Simulation summary

Crystal	System	Method	Remark	Nuclear quadrupole coupling constant C_Q of ⁷¹Ga [MHz]	Quadrupole asymmetry parameter η
InGaZnO₄ with an amorphous structure	Ga atom (with a share of the trapped electrons; neighbours O at 1.85, 1.90 and 1.93 Å; nearest metal In at 2.91 Å; 3.12 Å from the defect) at an O vacancy holding one H (charge -1; as H on metal; the missing O was bonded to 2 In and 1 Ga; nearest metals In at 1.9 Å, In at 2.5 Å, Ga at 3.1 Å, Ga at 3.7 Å and Ga at 3.8 Å)	HSE06 on r²SCAN geometries	such values missed their lab check; a learned potential made the glass; it may ionize in a larger cell; metals trap two of the electrons, and in HSE06 such forms are almost never as stable as charge +1	11.8	0.64